{"compound": "La₃Ga₃Ge", "space_group": "Imm2, #44", "method": "DFT (r2SCAN)", "states at the Fermi level [per eV per atom]": 0.61}
{"compound": "WMn₂", "space_group": "P6₃/mmc, #194", "method": "DFT (r2SCAN)", "states at the Fermi level [per eV per atom]": 0.68}
{"compound": "quaternary Heusler MnFeCoSi", "method": "DFT (r2SCAN)", "states at the Fermi level [per eV per atom]": 0.30}
{"compound": "SrMg₂MnN₄", "space_group": "Pmn2₁, #31", "method": "DFT (r2SCAN)", "states at the Fermi level [per eV per atom]": 0.091}